Crystal, Case, Functional, Remark, Result
short-circuited capacitor of tetragonal P4mm KNbO3(001) with Co-terminated CoAl(001) electrodes, "16 cation-plane slab terminated by NbO2 at the bottom and KO at the top, CoAl electrodes (CsCl structure type) strained in-plane to the film, abrupt interfaces, single domain, P up (away from the bottom interface)", r²SCAN+rVV10, "not checked against measurements; carriers spilled into the film in r2SCAN+rVV10, so barriers and fields reflect a pinned band edge, not the interface", zero-field polarization Pz of the local structure in the middle of the film 30.5 μC/cm2; electric displacement at the centre of the film 29.6 μC/cm2
"shorted parallel-plate capacitor made of (0001)-oriented WZ Al0.75Y0.25N and (111)-oriented, hafnium-terminated HfN electrodes", "single-domain film of 8 cation layers, zigzag-chain ordering of the minority cation, abrupt interfaces, rocksalt HfN coherently strained to the film", r²SCAN+rVV10, not checked against measurements, "out-of-plane polarization Pz of the film's central structure, evaluated at zero field with the nonpolar layered hexagonal phase as the reference 116.1 μC/cm2; electric displacement at the centre of the film 117.5 μC/cm2; strain normal to the interface at the film's mid-thickness, taking bulk with the same in-plane lattice as zero 0.0 %; mean bulk cation–anion polar displacement along the out-of-plane direction 0.57 Å"
short-circuited TaN(111)/Hf0.5Zr0.5O2(001)/TaN(111) capacitor with a polar Pca2_1 film and Ta-terminated electrodes, "8 cation layers thick, ordered alloy, rock-salt TaN strained to match the film, abrupt interfaces, single domain, polarization referenced to cubic fluorite, 1/2 extra O per outermost cation at the top interface, polarization pointing away from that interface", r²SCAN+rVV10, not checked against measurements; an electrode reconstructed, "Pz(mid-film structure) − Pz(cubic fluorite) at zero field 64.1 μC/cm2; electric displacement at the centre of the film 67.0 μC/cm2; strain normal to the interface at the film's mid-thickness, taking bulk with the same in-plane lattice as zero -0.4 %"
a shorted capacitor of polar (Pca21) Hf0.5Zr0.5O2 (001) between Ti-ended TiN(111) electrodes, "8 cation planes thick, ordered alloy, rock-salt TiN strained to fit the film, abrupt single-domain model, polarization counted from cubic fluorite, with La in place of all the outermost cations and 1/2 O removed for each outermost cation at its top interface, polarized toward the top interface", r²SCAN+rVV10, not checked against measurements, "Pz(mid-film structure) − Pz(cubic fluorite) at zero field 54.3 μC/cm2; strain normal to the interface at the film's mid-thickness, taking bulk with the same in-plane lattice as zero 0.0 %; mean bulk cation–anion polar displacement along the out-of-plane direction 0.29 Å"